DFT results

Ag5Ni2F12 [C2/m]; r²SCAN+U and HSE06; high-frequency dielectric constant: 3.59; ionic permittivity: 5.05; optical refractive index: 1.90; birefringence magnitude: 0.333; normal-incidence reflectivity from ε$_{∞}$: 0.096; electronic polarizability: 29.1 Å³ per formula unit